At the HSE06 level, L12 Pd3Ti (-1.2% uniaxial strain along [111]) shows a calculated bandgap of 0.00 eV.
According to HSE06, GeReTa (P-62m) has a calculated bandgap of 0.00 eV.
At the PBEsol level, GeNTi2 (P6_3/mmc) (+4.5% shear strain between [0001] and [1-100]) shows a calculated bandgap of 0.00 eV.
According to HISS, Co2Si3TiZr2 (Cmc2_1) (+1% biaxial strain in the (001) plane) has a calculated bandgap of 0.00 eV.